Simulation summary

6R-TaSe2, at 3 GPa | OFR2 | density of states within about 0.2 eV of the Fermi energy 0.588 states/eV per atom